Calculated properties

formula; symmetry; method; remark; result
Sc2ZnGeO6; R3; HSE; -; theoretical bandgap 5.27 eV
Ca2ThTe2S2; Cmmm; r²SCAN+D3(BJ)-ATM; doubtful; "ε∞ (isotropic average) 6.319; polarization-averaged long-wavelength refractive index 2.514"